Crystal; System; Method; Remark; Nuclear quadrupole coupling constant C_Q of ¹⁷O [MHz]
a-In–Ga–Zn–O with cation ratio In:Ga:Zn = 1:4:1; "O atom (bonded to 3 In and 1 Ga; 3.71 Å from the defect) at an O vacancy holding one H (charge +1; as H on metal; the missing O was bonded to 1 In, 2 Ga and 1 Zn; nearest metals Ga at 1.8 Å, In at 2.3 Å, Ga at 2.8 Å, Zn at 2.9 Å and Zn at 3.2 Å)"; LAK on r2SCAN geometries; "such values missed their lab check; a learned potential made the glass"; 2.92